{"formula": "reaction Mo(PhEt)2* → Mo(cyclo[C(CHCH3)CHCHCHCHCH])(PhEt)* + H* on Mo(321)", "case": "PhEt: ethylbenzene", "xc": "RPBE//rev-vdW-DF2", "remark": "an adsorbate's ring lies on the surface, and has nearly left its metal", "activation energy from the adsorbed reactant [eV]": 0.77}